1. CuPd$_{2}$Pt$_{6}$ (space group P-6m2, #187), iridium-for-platinum substitution (next to 3 Pd and 9 Pt), 16.7% Ir: MN12-L N(E) within ~0.4 eV of E$_{F}$ 1.151 states/eV per atom
2. Hf4S4SeTe3 (space group P3m1), Nb substituting for Hf (next to 3 S and 3 Se), 1 in 12: r²SCAN+D3(BJ) N(E) within ~0.4 eV of E$_{F}$ 0.333 states/eV per atom
3. BrEuI (space group Pnma, #62): HISS computed largest spacing between adjacent energy levels near the Fermi level 3.574 eV, computed energy gap between occupied and unoccupied states 3.574 eV, highest spin moment of any atom 6.966 Bohr magnetons
4. S$_{4}$V$_{3}$ (010) (space group C2/m, #12), 6.4 Å film: HSE06 (remark: not the ground state) E$_{vac}$ − E$_{VBM}$ 5.66 eV
5. SrCo2GeP (space group I4mm): PET-OMat-S (machine-learned potential) bulk modulus B 72 GPa
6. Ag$_{2}$AuSn (space group I-4m2, #119), platinum-for-silver substitution (site 1 of 2), 1 in 16: optB88-vdW (remark: doubtful: it includes the strain energy of another functional's geometry) substitution energy E$_{sub}$ -0.40 eV
7. HgS$_{3}$Zn$_{2}$ (010) (space group Fdd2, #43), 11.7 Å film: HSE06 computed E$_{g}$ 2.55 eV
8. Ag$_{2}$Cr$_{2}$Se$_{6}$Ti (10-10) (space group P-31m, #162), 16.3 Å film: r2SCAN highest spin moment of any atom 3.065 Bohr magnetons
9. Ta (space group Im-3m): PBEsol N(E) within ~0.4 eV of E$_{F}$ 1.337 states/eV per atom
10. Rh$_{3}$W$_{2}$Zn (110) (space group P4/mmm, #123), 3.9 Å film: r²SCAN+SOC N(E) within ~0.2 eV of E$_{F}$ 1.068 states/eV per atom
11. Al$_{6}$Ir$_{3}$Rh (space group P3m1, #156), neutral iridium monovacancy (site 2 of 3), 30-atom cell, from the pure elements: HSE06 (remark: doubtful: it includes the strain energy of another functional's geometry) formation energy E$_{f}$ 1.69 eV
12. Y2Rh3Cu (space group R-3m), Ag substituting for Cu, 1 in 4: HISS N(E) within ~0.4 eV of E$_{F}$ 0.545 states/eV per atom
13. CoPt$_{2}$Rh$_{12}$ (space group I4/m, #87): PBEsol N(E) within ~0.4 eV of E$_{F}$ 1.409 states/eV per atom, spin polarisation near the Fermi level 0.67 %, maximum zone-centre phonon frequency ω$_{max}$ of the modelled cell 239.9 1/cm, highest spin moment of any atom 1.778 Bohr magnetons, alloy formation enthalpy from the I4/m parent compounds PtRh$_{4}$ and CoRh$_{4}$ -0.302 meV atom⁻¹
14. Ga$_{2}$MnO$_{4}$ (110) (space group C2/m, #12), 5.7 Å film: LDA (remark: not the ground state; doubtful: it includes the strain energy of another functional's geometry) surface energy σ 1.03 J/m²
15. Al$_{5}$As$_{4}$InP$_{2}$ (space group Pm, #6), neutral arsenic monovacancy (site 2 of 4), 24-atom cell, from the pure elements: LDA (remark: doubtful: it includes the strain energy of another functional's geometry) formation energy E$_{f}$ 2.73 eV
16. AsPd$_{5}$V (space group P4/mmm, #123), neutral palladium monovacancy (12-fold site), 28-atom cell, from the pure elements: r2SCAN formation energy E$_{f}$ 2.03 eV
17. Ga$_{3}$In$_{3}$P$_{2}$Sb$_{4}$ (space group C222, #21): MACE-MPA-0+D3(BJ) (machine-learned potential) bulk modulus B 57 GPa
18. Co$_{2}$MgO$_{3}$ (space group Immm, #71): HSE06 (remark: not the ground state) magnetic moment 1.00 μB/atom
19. Cu$_{8}$Ni (001) (space group I4/mmm, #139), 3.6 Å film: MEAM (force field) surface energy σ 1.39 J/m²
20. Ga$_{5}$InN$_{6}$ (space group C2, #5): PBEsol mean atomic volume 12.0 Å³/atom
21. CoRu$_{3}$Sc$_{2}$ (space group R-3m, #166), gold-for-cobalt substitution, 1 in 4: PET-OMat-S (machine-learned potential) substitution energy E$_{sub}$ 0.13 eV
22. CoNi$_{2}$Rb$_{2}$S$_{4}$ (space group Fmmm, #69), neutral cobalt on the nickel site, 36-atom cell: HISS computed largest spacing between adjacent energy levels near the Fermi level 2.855 eV, computed energy gap between occupied and unoccupied states 2.855 eV, total spin moment per cell 5 Bohr magnetons, highest spin moment of any atom 1.061 Bohr magnetons
23. Hf$_{2}$S$_{4}$Te$_{2}$V, nitrogen-for-sulfur substitution (next to 1 Hf and 2 V) in a sheet, 1 in 12: HISS total spin moment per cell 4 Bohr magnetons, highest spin moment of any atom 1.826 Bohr magnetons
24. HfIrGe (space group Pnma), (100) surface, 6.5 Å film: BEEF-vdW electron work function 3.52 eV